Simulation summary

We ran MACE-MPA-0+D3(BJ) (machine-learned potential) on Ba₂PbTi₃O₉ (space group No. 164) and found that its lowest optical phonon frequency at Γ (imaginary shown as negative) is -176.0 cm⁻¹.
We ran PET-MAD-S 1.6 (machine-learned potential) on Mg₃In₃Si₂ (space group No. 6) and found that its lowest optical phonon frequency at Γ (imaginary shown as negative) is 30.92 cm⁻¹.
We ran r2SCAN meta-GGA on Ga₇BP₈ (space group No. 6) and found that its lowest optical phonon frequency at Γ (imaginary shown as negative) is 85.88 cm⁻¹.
When WMoN₂ (space group No. 164) is calculated with PET-OMAD-S (machine-learned potential), the lowest optical phonon frequency at Γ (imaginary shown as negative) is 153.8 cm⁻¹.
When TiGeO₄ (space group No. 216) is calculated with MACE-MPA-0+D3(BJ) (machine-learned potential), the lowest optical phonon frequency at Γ (imaginary shown as negative) is -86.54 cm⁻¹.
We ran DFT (PBEsol) on NbAs (space group No. 109) (lattice fixed to that of NbP) and found that its lowest optical phonon frequency at Γ (imaginary shown as negative) is 166.6 cm⁻¹.
We ran MACE-MPA-0 (machine-learned potential) on TiMn3O6 (space group R3) and found that its lowest optical phonon frequency at Γ (imaginary shown as negative) is 132.8 cm⁻¹.
We ran vdW-DF on InAlSb₂ (space group No. 160) and found that its lowest optical phonon frequency at Γ (imaginary shown as negative) is 40.61 cm⁻¹.
When Si3C5 (space group P-43m) is calculated with rSCAN, the lowest optical phonon frequency at Γ (imaginary shown as negative) is 394.5 cm⁻¹.
We ran GFN1-xTB (tight binding) on a free-standing 2D crystal of C (+3% uniaxial strain along the shortest lattice vector) and found that its lowest optical phonon frequency at Γ (imaginary shown as negative) is 778.4 cm⁻¹.
When Si2GeSn (space group P-4m2) (+2% biaxial strain in the (001) plane) is calculated with DFT-LDA, the lowest optical phonon frequency at Γ (imaginary shown as negative) is 75.64 cm⁻¹.
When Na3AgO (space group Pm-3m) (-2.4% biaxial strain in the (001) plane) is calculated with MACE-MPA-0 (machine-learned potential), the lowest optical phonon frequency at Γ (imaginary shown as negative) is 78.58 cm⁻¹.